DFT results

Q: What does PET-OMat-S (machine-learned potential) give for Ag at the Mo position (Ag_{Mo}) in A15 AlMo₃ (1 in 24)?
A: The ΔE_sub is 2.32 eV.

Q: What does LDA give for Ir at the Co position (Ir_{Co}) in NiCoCa₂N₂ [Pmmm, No. 47] (1 in 4) (remark: doubtful: it includes the strain energy of another functional's geometry)?
A: The ΔE_sub is 0.39 eV.

Q: What does SevenNet-0 (machine-learned potential) give for Sn at the Al position (Sn_{Al}) in Al₄Zn₃Ba [P4/mmm, No. 123] (1 in 16)?
A: The ΔE_sub is -0.13 eV.

Q: What does SevenNet-l3i5 (machine-learned potential) give for P substituting for Ge (site 4 of 7) in SnGe5 [Pmm2] (1 in 20)?
A: The ΔE_sub is 0.17 eV.

Q: What does r²SCAN+rVV10 give for Bi at the vanadium position (Bi_{V}) in VS₂ [P6₃mc, No. 186] (1 in 8)?
A: The ΔE_sub is 3.79 eV.

Task: estimate the r²SCAN result for Sr at the Y position (Sr_{Y}) in In₂YKCl₆ [R3, No. 146] (1 in 4).
Answer: ΔE_sub 1.55 eV

Task: estimate the PBEsol result for Al at the Ga position (Al_{Ga}) in Ga₂Ag₃Ca [P6/mmm, No. 191] (1 in 12).
Answer: ΔE_sub -0.04 eV

Q: What does r²SCAN give for Sc at the Sn position (Sc_{Sn}) in L12 SnPt₃ [Pm3̄m, No. 221] (1 in 8)?
A: The ΔE_sub is -3.01 eV.

Q: What does LDA give for Sb at the Te position (Sb_{Te}) (site 3 of 4) in ZnCd₅Te₆ [R3, No. 146] (1 in 12) (remark: doubtful: it includes the strain energy of another functional's geometry)?
A: The ΔE_sub is 1.48 eV.

Task: estimate the HSE06 result for Nb at the W position (Nb_{W}) in MoWSe₂Te₂ [P3̄m1, No. 164] (1 in 6) (remark: doubtful: it includes the strain energy of another functional's geometry).
Answer: ΔE_sub -1.31 eV

Q: What does PBEsol give for Ni substituting for Zn (site 4 of 7) in MgZn7O8 [R3m] (1 in 21)?
A: The ΔE_sub is 2.44 eV.

Q: What does r²SCAN+SOC give for Cd at the Cu position (Cd_{Cu}) (site 4 of 5) in Cu₈AgPt₃ [Pmmm, No. 47] (1 in 32) (remark: doubtful: it includes the strain energy of another functional's geometry)?
A: The ΔE_sub is -0.01 eV.